Compound; Symmetry; Method; Polycrystalline longitudinal sound velocity [km s⁻¹]; Transverse wave speed cT in a polycrystalline solid [km s⁻¹]; Debye temperature (elastic) [K]
Ca3HgF8; Pm-3m; PBEsol; 5.335; 2.680; 375.0
Ru7Cu; Fm-3m; PET-OMat-S (machine-learned potential); 6.253; 3.471; 481.5